Simulation summary

We ran r²SCAN on a (311)-oriented surface of Hf-Cu compound Hf<sub>7</sub>Cu<sub>10</sub> in #64 and found that its surface energy per unit area is 2.2 J m⁻².
When a (101)-oriented surface of La<sub>4</sub>YTe<sub>7</sub> (lanthanum yttrium telluride) in #8 is calculated with r2SCAN+rVV10, the surface energy per unit area is 0.6 J m⁻².